At the r2SCAN meta-GGA level, NbMo3B4 [#38] shows an ε2^inter(0.5 eV) of 97, an ε2^inter(0.75 eV) of 61, an ε2^inter(1 eV) of 42, an ε2^inter(1.25 eV) of 32, an ε2^inter(1.5 eV) of 26 and an ε2^inter(2 eV) of 19.